crystal  symmetry  theory  volume at 300 K with vibrations by a learned potential [Å³ per atom]
CsTi2OTe2  P4/mmm  a learned potential, at 300 K with vibrations, on a structure that the potential relaxed and DFT didn't  24.86
Se4 Te1 Tl2  Pmn2$_1$, #31  a learned potential, at 300 K with vibrations, on a structure that the potential relaxed and DFT didn't  29.41